First-principles data

Task: estimate the PBEsol result for bcc W Σ9 (114)[1-10] symmetric tilt grain boundary, Si diffusion (remark: the same calculation in r2SCAN missed its lab check).
Answer: activation energy for migration of the Si–vacancy pair on W sites along [1-10] 1.97 eV, activation energy for migration of the Si–vacancy pair on W sites along [22-1] 3.02 eV and Em(Si_i) along [1-10], interstitial or interstitialcy 1.53 eV